Computed values

With DFT (r2SCAN), we obtain for La2NiPdCu (P21/m) an unscreened Drude plasma frequency ħω_p of 3.04 eV, a smallest eigenvalue of the unscreened plasma frequency tensor of 2.66 eV, a lowest plasmon frequency of 10.97 eV, a plasmonic figure of merit −ε′/ε″ at 633 nm of 0.01, a percentage of solar radiation absorbed by an opaque slab of 43 % and a daylight transmission at 10 nm thickness of 26 %.